| Crystal | Space group | Case | Method | Remark | Result | measured |
|---|---|---|---|---|---|---|
| monoclinic Hf5LaN4 | No. 12 | - | DFT-PBEsol | - | formation energy from the elements -1.40 eV/atom | - |
| MgTlO6Cl | P312 | - | DFT-r2SCAN | - | c-axis length 4.605 Å | - |
| Mg4Rh2IrAu | R-3m | - | DFT-PBEsol | - | volume 15.1 Å3/atom | - |
| trigonal NbW2S5Te | No. 156 | - | DFT-r2SCAN | doubtful: it includes the strain energy of another functional's geometry | formation energy from the elements -0.84 eV/atom | - |
| tetragonal Co4TiGe3 | No. 139 | - | DFT-r2SCAN | - | magnetic moment per atom 0.48 Bohr magnetons per atom | - |
| rhombohedral Zn3HgS2Se2 | No. 160 | - | Stillinger-Weber (force field) | - | volume 22.5 Å3/atom | - |
| monoclinic InSb3S2Te4 | No. 6 | - | SevenNet-0+D3(BJ) (machine-learned potential) | - | formation energy from the elements -0.24 eV/atom | - |
| AgBi | Cmcm | - | optPBE-vdW | - | calculated E_gap 0.00 eV | AgBi (phase not stated): band gap 0 eV (a metal, no gap) |
| Rb3TaSeTe3 | R3m | - | PET-OMat-S (machine-learned potential) | - | second-order elastic constant C44 6.70 GPa; Poisson's ratio (Voigt–Reuss–Hill average) 0.319; polycrystalline longitudinal sound velocity 1.979 km/s; polycrystalline shear wave velocity 1.020 km/s; θD from elastic constants 96.39 K | - |
| monoclinic In2Zn2Au2Sc3 | No. 8 | on the lattice of Sc3Au2Al2Zn2 | vdW-DF3-opt2 | - | density of electronic states g(E) within roughly 0.2 eV on either side of the Fermi level 0.602 states/eV per atom | - |
| B2 IrHf | No. 221 | - | r2SCAN+SOC | - | density of electronic states g(E) within roughly 0.2 eV on either side of the Fermi level 0.838 states/eV per atom | - |
| monoclinic Co3Pd2Mn | No. 12 | - | DFT-PBEsol | - | bulk elastic modulus 188 GPa | - |
| tetragonal MoAgLiO4 | No. 82 | - | MACE-MPA-0 (machine-learned potential) | without LO-TO splitting | highest-frequency Γ mode without LO–TO splitting 811 cm-1 | - |
| Mn5Tl2Al | I4/mmm | - | MACE-MPA-0 (machine-learned potential) | not the ground state; doubtful: it relaxed to a cell whose proportions differ from the given one's by over 8%; without LO-TO splitting | highest-frequency Γ mode without LO–TO splitting 270 cm-1 | - |
| orthorhombic AlGa2As3 | No. 21 | - | GAM | - | bulk elastic modulus 55 GPa | - |
| cubic LiCs2NF6 | No. 225 | at 3 GPa | EV93 | doubtful | harmonic average of the effective mass of holes over crystal directions 4.203 m₀ | - |
| Mn2CuC | R-3m | on the lattice of Mn2ZnC | DFT-PBEsol | - | magnetic moment per atom 1.13 Bohr magnetons per atom | - |
| hexagonal HfPo | No. 194 | - | rev-vdW-DF2 | - | formation energy from the elements 0.04 eV/atom | - |
| Sr3Al2O6 | I4/mmm | +2.4% biaxial strain in the (100) plane | rigid-ion Morse (force field) | - | energy relative to the unstrained structure 3.806 meV atom⁻¹; mean in-plane normal stress in the tension-positive convention 1.847 GPa | - |
| monoclinic ordered SnSe0.6Te0.4 | No. 12 | at 1.5 GPa | DFT-r2SCAN | - | volume 28.4 Å3/atom | - |
| C24H18N6 | P-1 | at 0.5 GPa | HSE06+D3(BJ) | - | calculated E_gap 0.49 eV | - |
| trigonal Al2Rh2Si | No. 164 | on the lattice of Co2Al2Si | MACE-MPA-0 (machine-learned potential) | - | second-order elastic constant C44 114.2 GPa; Poisson's ratio (Voigt–Reuss–Hill average) 0.370; polycrystalline longitudinal sound velocity 8.088 km/s; polycrystalline shear wave velocity 3.668 km/s; θD from elastic constants 524.0 K | - |
| trigonal Nb3TiSSe7 | No. 156 | - | DFT (LDA) | - | density of electronic states g(E) within roughly 0.4 eV on either side of the Fermi level 0.514 states/eV per atom | - |
| monoclinic Pb6SSeTe4 | No. 8 | - | PET-MAD-S 1.6 (machine-learned potential) | - | volume 32.9 Å3/atom | - |